According to LDA, orthorhombic In2GaP2Sb (Imm2) (remark: doubtful: the gap is so narrow that the bands may be inverted) has an electron band mass of 0.03 m₀.
At the LDA level, tetragonal GaAlP2 (P-4m2) (-1.6% biaxial strain in the (100) plane) shows an electron band mass of 0.31 m₀.
At the PBE level, matlockite-type BaFCl (at 4.5 GPa) shows an electron band mass of 0.54 m₀.
At the PBEsol level, monoclinic MgGeO3 (C2/m) (+3% biaxial strain in the (001) plane) shows an electron band mass of 0.30 m₀.
At the LDA level, PbMgS2 (R3m) (at 3 GPa) shows an electron band mass of 0.48 m₀.
According to mBJ, SrPbTi2O6 (P4/mmm) (+1.5% biaxial strain in the (001) plane) has an electron band mass of 0.85 m₀.
At the PBE+D3(BJ) level, WMo3S5Se3 (Cm) (+2.4% biaxial strain in the (100) plane) shows an electron band mass of 0.56 m₀.
At the revPBE level, a 2D form of SnSb2S2Te2 (remark: doubtful: the gap is so narrow that the bands may be inverted) shows an electron band mass of 0.23 m₀.